wurtzite Al0.67Sc0.33N(0001) grown on W(110) and capped with Al(111), under short-circuit conditions, 8 cation planes thick, ordered alloy with zigzag chains of the rarer cation, bcc W and fcc Al strained to fit the film, abrupt single-domain model, at the top electrode | PBEsol on r2SCAN+rVV10 geometries (remark: the same calculation in r2SCAN+rVV10 missed its lab check; an electrode reconstructed; includes any change in the interface's bonding) | change in electron barrier height on polarisation reversal (pointing away from the electrode minus towards it): -0.08 eV